Simulation summary

| Compound | System | Functional | Remark | Result |
|---|---|---|---|---|
| a-HfO2 with a surface OH coverage of 6.7 per nm² | reaction O-[C3H7Cl2Si]* + Hf(NMe2)4 → O-Hf(NMe2)3* + [C3H7Cl2Si]NMe2* (Hf(NMe2)4 = tetrakis(dimethylamido)hafnium) at a full inhibitor layer of trichloro(propyl)silane (bound by Si(nPr)Cl3 + H* → SiC3H7Cl2* + HCl; 2.5 per nm²), less one molecule per cell,, surface cell area 1.19 nm² | r²SCAN+rVV10 | an unconfirmed saddle; one patch of a glass that a learned potential made | partial charge of the reacting O atom at the transition state from Bader analysis -1.55 e; partial charge of the reacting Si atom at the transition state from Bader analysis 2.99 e; partial charge of the reacting Hf atom at the transition state from Bader analysis 2.40 e; partial charge of the reacting N atom at the transition state from Bader analysis -1.22 e |
| a-SiO2 with a surface OH coverage of 4.1 per nm² | reaction O-H* + HfCp2Me2 → O-Hf(C5H5)2Me* + CH4 (HfCp2Me2 = bis(cyclopentadienyl)dimethylhafnium) at a full inhibitor layer of bis(dimethylamino)dimethylsilane (bound by SiMe2(NMe2)2 + H* → SiC4H12N* + C2H7N; 2.1 per nm²), less one molecule per cell,, surface cell area 1.45 nm² | r²SCAN+rVV10 | one patch of a glass that a learned potential made; the reference layer relaxed to a lower form; the slab has a lower form | partial charge of the reacting O atom at the transition state from Bader analysis -1.53 e; partial charge of the reacting H atom at the transition state from Bader analysis 0.53 e; partial charge of the reacting Hf atom at the transition state from Bader analysis 2.21 e; partial charge of the reacting C atom at the transition state from Bader analysis -0.52 e |
| a-Al2O3 with a surface OH coverage of 7.2 per nm² | reaction [C4H9O3P]H* + Mo(NtBu)2(NMe2)2 → [C4H9O3P]Mo(NtBu)2(NMe2)* + HNMe2 (Mo(NtBu)2(NMe2)2 = bis(tert-butylimido)bis(dimethylamido)molybdenum) at a full inhibitor layer of butylphosphonic acid (bound by BuPO3H2 + OH* → PC4H10O3* + H2O; 5.4 per nm²), surface cell area 1.11 nm² | r²SCAN+rVV10 | one patch of a glass that a learned potential made; the reference layer relaxed to a lower form; the slab has a lower form | partial charge of the reacting O atom at the transition state from Bader analysis -1.49 e; partial charge of the reacting H atom at the transition state from Bader analysis 0.58 e; partial charge of the reacting Mo atom at the transition state from Bader analysis 2.25 e; partial charge of the reacting N atom at the transition state from Bader analysis -1.18 e |
| pristine Ru(0001) | reaction [C4H7O]* + Ru(chd)(CO)3 → [C4H7O]Ru(chd)(CO)2* + CO (Ru(chd)(CO)3 = tricarbonyl(1,3-cyclohexadiene)ruthenium) at a full inhibitor layer of butanal (bound by butanal → C4H7O* + ½ H2; 3.8 per nm²), less one molecule per cell,, surface cell area 1.57 nm² | r²SCAN+rVV10 | - | partial charge of the reacting O atom at the transition state from Bader analysis -1.14 e; partial charge of the reacting Ru atom at the transition state from Bader analysis 0.53 e; partial charge of the reacting C atom at the transition state from Bader analysis 1.16 e |
| pristine Pt(111) | reaction [C2H4O]H* + MoO2Cl2 → [C2H4O]MoO2Cl* + HCl at a full inhibitor layer of ethanol (bound by EtOH → C2H5O* + ½ H2; 4.2 per nm²), surface cell area 1.67 nm² | r²SCAN+rVV10 | an unconfirmed saddle; the reference layer relaxed to a lower form | partial charge of the reacting O atom at the transition state from Bader analysis -1.11 e; partial charge of the reacting H atom at the transition state from Bader analysis 0.48 e; partial charge of the reacting Mo atom at the transition state from Bader analysis 2.58 e; partial charge of the reacting Cl atom at the transition state from Bader analysis -0.53 e |
| hydroxylated hexagonal La2O3(0001), with 10.0 OH per nm² | etch step *La + *OH + HBr(g) → *La-Br + H2O(g) (HBr turning OH into H2O), 1.20 nm² supercell | r²SCAN+rVV10 | the saddle covers only a later part of the step; the saddle may be that of another motion; the surface has many forms, and lower ones may exist; the surface is metastable, as it has a lower form | TS Bader partial charge on the reacting O atom -1.24 e; TS Bader partial charge on the reacting Br atom -0.78 e; TS Bader partial charge on the reacting H atom 0.58 e |
| pristine Cu(111) | reaction C2H5O* + H2 → EtOH + H* at a full inhibitor layer of ethanol (bound by EtOH → C2H5O* + ½ H2; 4.7 per nm²), surface cell area 1.48 nm² | r²SCAN+rVV10 | - | partial charge of the reacting O atom at the transition state from Bader analysis -1.13 e |
| amorphous Si2N2O with 1.7 NH2, 3.4 OH and 3.4 NH per nm² | reaction O-H* + SiH4 → O-SiH3* + H2, 1.18 nm² cell | r²SCAN+rVV10 | one patch of a glass that a learned potential made; the slab has a lower form | partial charge of the reacting O atom at the transition state from Bader analysis -1.57 e; partial charge of the reacting Si atom at the transition state from Bader analysis 2.88 e |
| hydroxylated wurtzite ZnO(0001) with 5.6 bridging OH/nm² | reaction O-H* + ZnMe2 → O-ZnMe* + CH4 (first ligand exchange), 1.08 nm² supercell | r²SCAN+rVV10 | the polar slab has an unscreened field; the saddle covers only a later part of the step | QTAIM (Bader) charge of the reacting O atom at the transition state -1.25 e; QTAIM (Bader) charge of the reacting H atom at the transition state 0.44 e; QTAIM (Bader) charge of the reacting Zn atom at the transition state 1.04 e; QTAIM (Bader) charge of the reacting C atom at the transition state -0.38 e |
| pristine Mo(110) | reaction [C5H7O2]* + Mo(CO)6 → [C5H7O2]Mo(CO)5* + CO at a full inhibitor layer of acetylacetone (enol) (bound by Hacac → C5H7O2* + ½ H2; 3.3 per nm²), surface cell area 1.54 nm² | r²SCAN+rVV10 | an unconfirmed saddle | partial charge of the reacting O atom at the transition state from Bader analysis -1.22 e; partial charge of the reacting Mo atom at the transition state from Bader analysis 1.48 e; partial charge of the reacting C atom at the transition state from Bader analysis 1.13 e |
| amorphous InGaZnO4 surface with 6.9 OH nm⁻² | etch step *Ga + *OH + HF(g) + NH3(g) → *Ga-F + H2O(g) + NH3(g) (HF turning OH into H2O, with NH3 as the proton's relay, with its F going to Ga), 1.16 nm² supercell | r²SCAN+rVV10 | one patch of a glass that a learned potential made; the saddle covers only a later part of the step; the surface is metastable, as it has a lower form | TS Bader partial charge on the reacting O atom -1.29 e; TS Bader partial charge on the reacting Ga atom 1.98 e; TS Bader partial charge on the reacting F atom -0.80 e; TS Bader partial charge on the reacting N atom -1.14 e |
| Cu2O(100) with 5.6×10¹⁴ cm⁻² bridging OH (copper native oxide model) | reaction Mo(CO)6 → Mo(CO)5* + CO, surface cell area 1.43 nm² | r²SCAN+rVV10 | - | partial charge of the reacting O atom at the transition state from Bader analysis -1.16 e; partial charge of the reacting Mo atom at the transition state from Bader analysis 1.49 e; partial charge of the reacting C atom at the transition state from Bader analysis 0.92 e |